Li3AlGa2O6 (Cm), (010) surface, 9.2 Å film | DFT (r2SCAN) | specific surface energy: 0.9 J m⁻²
(010)-oriented Co3PdSiGe3 surface (Cm), 5.4 Å thick layer | DFT (r2SCAN) (remark: doubtful: the cell's symmetry or starting geometry may have kept it from a lower structure) | specific surface energy: 1.5 J m⁻²
(10-10)-oriented NiInF6 surface (R-3), 7.3 Å thick layer | DFT (r2SCAN) | specific surface energy: 0.7 J m⁻²
(010)-oriented ZnCu5Sc6 surface (Cmmm), 20.5 Å thick layer | PET-MAD-S 1.6 (machine-learned potential) | specific surface energy: 1.4 J m⁻²